DFT results

Formula & Space group & System & observed & Functional & Remark & Result \\
\hline
GdPtPO & P4/nmm & - & - & PBEsol & - & density ρ 10.34 g cm⁻³; mean nearest-neighbour (NN) spacing 2.342 Å; a 4.077 Å; length of lattice vector c 7.715 Å; ⟨dNN⟩ (Gd site, 4-fold coordination) 2.291 Å \\
TlHgNO3Cl2 & P63/mmc & - & - & r2SCAN & - & density ρ 5.575 g cm⁻³; mean nearest-neighbour (NN) spacing 1.923 Å; a 5.670 Å; length of lattice vector c 11.51 Å; ⟨dNN⟩ (Tl site, 12-fold coordination) 3.414 Å \\
Zr2Te & Cmcm, orthorhombic & - & - & PBEsol & - & density ρ 7.971 g cm⁻³; mean nearest-neighbour (NN) spacing 2.997 Å; a 3.691 Å; b 14.43 Å; length of lattice vector c 4.849 Å; ⟨dNN⟩ (Zr site, 10-fold coordination) 3.077 Å \\
Rh4CoSi2 & R-3m, rhombohedral & - & - & r2SCAN & - & density ρ 9.318 g cm⁻³; mean nearest-neighbour (NN) spacing 2.441 Å; a 4.053 Å; length of lattice vector c 19.80 Å; ⟨dNN⟩ (Co site, 8-fold coordination) 2.498 Å \\
Ti4SeS3Te4 & Cm & - & - & r²SCAN+D3(BJ) & - & density ρ 5.142 g cm⁻³; mean nearest-neighbour (NN) spacing 2.539 Å; a 12.47 Å; b 7.042 Å; length of lattice vector c 8.611 Å; lattice parameter β (conventional cell) 131.5 ° \\
ordered Mg0.5Zn0.5GeO2 & Pmm2, orthorhombic & - & - & rev-vdW-DF2 & - & density ρ 3.949 g cm⁻³; mean nearest-neighbour (NN) spacing 2.017 Å; a 5.343 Å; b 5.367 Å; length of lattice vector c 4.384 Å; ⟨dNN⟩ (Ge site, 4-fold coordination) 2.086 Å \\
SrZnSi & P-6m2, hexagonal & - & SrZnSi (Ni2In type, P63/mmc): density 4.13 g/cm³ (direct density measurement) & PBEsol & - & density ρ 4.311 g cm⁻³; mean nearest-neighbour (NN) spacing 2.725 Å; a 4.193 Å; length of lattice vector c 4.581 Å; ⟨dNN⟩ (Sr site, 12-fold coordination) 3.333 Å \\
Co5Ni3Ru2 & Amm2 & - & - & PBEsol & - & density ρ 10.14 g cm⁻³; mean nearest-neighbour (NN) spacing 2.470 Å; a 4.029 Å; b 2.508 Å; length of lattice vector c 21.80 Å; ⟨dNN⟩ (Ru site, 12-fold coordination) 2.510 Å \\
SrLaZn2Si2 & C2/m, monoclinic & - & - & r2SCAN & - & density ρ 4.955 g cm⁻³; mean nearest-neighbour (NN) spacing 2.716 Å; a 14.66 Å; b 8.459 Å; length of lattice vector c 8.939 Å; lattice parameter β (conventional cell) 90.01 ° \\
ordered Mg0.5Zn0.5S0.75Se0.25 & Cmm2, orthorhombic & - & - & PBEsol & - & density ρ 3.399 g cm⁻³; mean nearest-neighbour (NN) spacing 2.380 Å; a 7.844 Å; b 7.882 Å; length of lattice vector c 5.603 Å; ⟨dNN⟩ (Zn site, 4-fold coordination) 2.369 Å \\
NiAu6 & R-3m, rhombohedral & - & - & r2SCAN & - & density ρ 17.62 g cm⁻³; a 4.549 Å \\
HfCoGa2 & Cmcm, orthorhombic & - & - & r2SCAN & - & density ρ 10.51 g cm⁻³; mean nearest-neighbour (NN) spacing 2.467 Å; a 3.990 Å; b 9.402 Å; ⟨dNN⟩ (Hf site, 13-fold coordination) 2.924 Å \\
Fe8Ag & I4/mmm, tetragonal & no spin & - & r2SCAN & - & density ρ 9.499 g cm⁻³; mean nearest-neighbour (NN) spacing 2.304 Å \\
SrLa2PbO6 & R-3 & - & - & HSE06 & - & density ρ 6.670 g cm⁻³; mean nearest-neighbour (NN) spacing 2.245 Å; a 6.194 Å; length of lattice vector c 15.03 Å; ⟨dNN⟩ (Pb site, 6-fold coordination) 2.179 Å \\
La2AlGaO6 & R-3 & - & - & r2SCAN & - & density ρ 6.884 g cm⁻³; mean nearest-neighbour (NN) spacing 2.021 Å; a 5.451 Å; length of lattice vector c 13.23 Å; ⟨dNN⟩ (Ga site, 6-fold coordination) 1.977 Å \\
molybdenum trichloride & Pm-3m, cubic & - & MoCl3 (monoclinic): density 3.74 g/cm³ (298 K) & r2SCAN & - & density ρ 3.087 g cm⁻³; mean nearest-neighbour (NN) spacing 2.387 Å; a 4.774 Å; ⟨dNN⟩ (Cl site, 2-fold coordination) 2.387 Å \\
Ni3AuSn2 & P3m1 & - & - & r2SCAN & - & density ρ 10.21 g cm⁻³; mean nearest-neighbour (NN) spacing 2.586 Å; a 5.171 Å; length of lattice vector c 8.576 Å \\
simple cubic silicon & - & +0.75% biaxial strain in the (001) plane & unstrained Si (phase not stated): density 2.33 g/cm³ (77 K) & PBEsol & doubtful: the k-mesh, or the interpolation on it, may be too coarse & density ρ 2.881 g cm⁻³; mean nearest-neighbour (NN) spacing 2.517 Å; shortest Si–X distance (X in the first shell) 2.517 Å; strain perpendicular to the (001) plane -0.029 % \\
Re3Fe3Ga2 & Pmmm, orthorhombic & - & - & PBEsol & - & density ρ 13.76 g cm⁻³; mean nearest-neighbour (NN) spacing 2.552 Å; a 3.126 Å; b 4.096 Å; length of lattice vector c 8.156 Å; ⟨dNN⟩ (Re site, 12-fold coordination) 2.684 Å \\
TiNb2AlC2 & P6_3/mmc, hexagonal & - & - & r2SCAN & - & density ρ 6.029 g cm⁻³; mean nearest-neighbour (NN) spacing 2.282 Å; a 3.096 Å; length of lattice vector c 18.89 Å; ⟨dNN⟩ (Nb site, 3-fold coordination) 2.157 Å \\
CrRu4 & I4/m, tetragonal & - & - & PBEsol & - & density ρ 11.64 g cm⁻³; mean nearest-neighbour (NN) spacing 2.628 Å; a 5.912 Å; length of lattice vector c 3.726 Å; ⟨dNN⟩ (Ru site, 12-fold coordination) 2.642 Å \\
Ti3Ni3Si2Ge & P-6, hexagonal & - & - & r2SCAN & - & density ρ 6.266 g cm⁻³; mean nearest-neighbour (NN) spacing 2.419 Å; a 6.121 Å; length of lattice vector c 3.663 Å; ⟨dNN⟩ (Ni site, 4-fold coordination) 2.363 Å \\
tungsten dioxide & I4_1/amd, tetragonal & - & WO2 (P21/c): density 11.05 g/cm³ & PBEsol & - & density ρ 11.16 g cm⁻³; mean nearest-neighbour (NN) spacing 1.983 Å; a 3.964 Å; length of lattice vector c 8.177 Å; ⟨dNN⟩ (W site, 4-fold coordination) 1.983 Å \\
Cu4Al & P2_13, cubic & +3% biaxial strain in the (001) plane & - & r2SCAN & - & density ρ 7.478 g cm⁻³; mean nearest-neighbour (NN) spacing 2.446 Å; shortest Al–X distance (X in the first shell) 2.373 Å; longest Al bond length in the first coordination shell 2.734 Å; strain perpendicular to the (001) plane -3.625 % \\
Ti2Cr2N3 & I4/mmm, tetragonal & - & - & r2SCAN & - & density ρ 5.922 g cm⁻³; mean nearest-neighbour (NN) spacing 1.987 Å; a 4.129 Å; length of lattice vector c 7.951 Å; ⟨dNN⟩ (Cr site, 4-fold coordination) 2.026 Å \\
WTa2 & P-1, triclinic & - & - & r2SCAN & - & density ρ 17.51 g cm⁻³; mean nearest-neighbour (NN) spacing 2.772 Å; a 2.840 Å; b 5.376 Å; length of lattice vector c 7.093 Å; ⟨dNN⟩ (Ta site, 8-fold coordination) 2.826 Å \\
Li8Si & I4/mmm, tetragonal & - & - & r2SCAN & - & density ρ 0.892 g cm⁻³; mean nearest-neighbour (NN) spacing 2.596 Å; a 8.419 Å; length of lattice vector c 4.391 Å; ⟨dNN⟩ (Li site, 12-fold coordination) 2.931 Å \\
Ti3SnSe3Te5 & P3m1 & - & - & r²SCAN+rVV10 & - & density ρ 5.827 g cm⁻³; mean nearest-neighbour (NN) spacing 2.733 Å; a 3.692 Å; length of lattice vector c 27.45 Å; ⟨dNN⟩ (Sn site, 6-fold coordination) 2.896 Å \\
V4AuAlB2 & P-6m2, hexagonal & - & - & r2SCAN & - & density ρ 7.377 g cm⁻³; mean nearest-neighbour (NN) spacing 2.239 Å; a 2.962 Å; length of lattice vector c 13.31 Å; ⟨dNN⟩ (B site, 6-fold coordination) 2.067 Å \\
Pd4SiGe3 & Pmm2 & - & - & r2SCAN & - & density ρ 7.004 g cm⁻³; mean nearest-neighbour (NN) spacing 2.445 Å; a 2.847 Å; b 3.893 Å; length of lattice vector c 14.37 Å; ⟨dNN⟩ (Pd site, 4-fold coordination) 2.542 Å \\
CrPt6P & P4/mmm, tetragonal & - & - & PBEsol & - & density ρ 17.84 g cm⁻³; mean nearest-neighbour (NN) spacing 2.732 Å; a 3.864 Å; length of lattice vector c 7.815 Å; ⟨dNN⟩ (P site, 12-fold coordination) 2.751 Å \\
Y2CoFeCSi2 & Cm & - & - & r2SCAN & - & density ρ 5.619 g cm⁻³; mean nearest-neighbour (NN) spacing 2.140 Å; a 10.51 Å; b 3.878 Å; length of lattice vector c 6.773 Å; lattice parameter β (conventional cell) 129.4 ° \\